r2SCAN gives the HfRu3Ga2(11-20) surface (#164) a WF of 4.57 eV.
r2SCAN predicts that a sulfur interstitial defect in Zr5NbC6 (#12) has a net cell magnetic moment change ΔM for one added S atom of 0.00 μB.
r2SCAN predicts that Ag8IrV7F48 (#2) has a shear modulus of 8 GPa and an E-modulus of 20 GPa.
the study of a defect (r2SCAN+rVV10, against HSE06's band edges) gives a lithium interstitial defect in Cu2ZnGeTe3S (#8) an E_f(defect) at E_F = (E_V + E_C)/2 for the most favorable chemical potentials of 0.73 eV and a formation energy of the interstitial with the Fermi level at midgap, referenced to the pure element of -1.03 eV.
r2SCAN+rVV10 predicts that Nb2Te (#129) has a compression modulus of 73 GPa.
r2SCAN gives Sr2CrReO6 (strontium chromium rhenium oxide) (#225) an E_form of -2.61 eV per atom.
r2SCAN gives LaAg2Zn3 (P6/mmm) a density of 7.95 g cm⁻³, a formation energy with respect to competing phases of -2 meV/atom, a cohesive energy per atom of 2.64 eV per atom and a DOS(E_F) of 0.49 per eV per atom.
HSE06 with spin-orbit coupling where it matters, over all directions gives Zn3Mo2O9 (#11) a conduction-band effective mass of 5.03 m_e.
r2SCAN, harmonic gives AlGeO3 (#162) a lowest optical phonon frequency ω_opt(Γ) in r2SCAN (< 0 if imaginary) of 202 cm^-1, a r2SCAN wavenumber of the highest optical mode at Γ excluding the non-analytical term of 822 cm^-1, a r2SCAN frequency of the softest cell-doubling mode (imaginary shown as negative) of 61 cm^-1, a frequency of the most unstable phonon mode from r2SCAN (negative, or 0 if all modes are stable) of 0 cm^-1, a maximum phonon frequency (r2SCAN) of 855 cm^-1 and an average phonon frequency (r2SCAN) of 455 cm^-1.
r2SCAN predicts that MgZr3Pd12 (#123) has a cell volume per atom of 15.8 Å³/atom.
HSE06 gives Ag2CuPTe4 (#82) a theoretical lowest direct bandgap of 0.53 eV and a theoretical fundamental gap including spin–orbit effects of 0.34 eV.
r2SCAN predicts that YRuO3 (Pnma) has a density of 6.91 g cm⁻³, a formation energy with respect to competing phases of 76 meV/atom and a cohesive energy per atom of 6.23 eV per atom.
r2SCAN predicts that Y4Ge3 (I-43d) has an E_form of -1.01 eV per atom.
r2SCAN predicts that LaPd2GaSi (#129) has a compression modulus of 119 GPa.
PET-MAD, by classical dynamics at 300 K gives Zr2Zn2In (#65) (temperature: 1200) an α_L(300 K) from MD with a universal MLIP of 14.1 ppm/°C.
r2SCAN gives the LiBaP(10-10) surface (#194) (remark: on (10−10), C next to Ba and Li, H to P) a r2SCAN dissociative adsorption energy of CH4 (adjacent fragments) of 0.38 eV.
r2SCAN+rVV10 predicts that the sphalerite zinc telluride(001) surface has a surface energy of 0.57 J/m². Experiment gives ZnTe (F-43m) a surface energy of 0.56 J/m² ((110) face, fracture energy, fracture experiments).
r2SCAN gives the Pd12Cu6Ga(0001) surface (#148) a WF of 5.03 eV.
the study of doping limits (r2SCAN+rVV10, against HSE06's band edges) gives ordered Hg0.2Cd0.8Te (#160) an n-type doping limit (E_CBM − E_F) of -0.15 eV and a p-type doping limit above the VBM of -0.22 eV.
r2SCAN gives rock-salt NbC (Fm-3m) a compression modulus of 313 GPa. Experimentally, it has a bulk modulus of 307 GPa (initial value from lattice parameter compression, shock-based marker pressure scale, high-pressure X-ray diffraction).
r2SCAN predicts that the Gd2HgS4(111) surface (#227) has a surface energy of 0.55 J/m².
r2SCAN predicts that Ti6ZnSn (#200) has a shear modulus of 62 GPa and an E-modulus of 157 GPa.
the study of a defect (r2SCAN, along one configuration coordinate) predicts that an arsenic-on-selenium substitution in AgCuHgSiSe4 (#82) has a room-temperature linewidth of the acceptor emission band of 0.19 eV.
r2SCAN+rVV10 predicts that the rutile tin(IV) oxide(110) surface (#136) has an E_vac − E_CBM (semilocal DFT) of 6.30 eV and an ionization potential (semilocal DFT) of 8.32 eV. As measured, SnO2 (P42/mnm) has an electron affinity of 4.45 eV and an ionisation energy of 8.6 eV.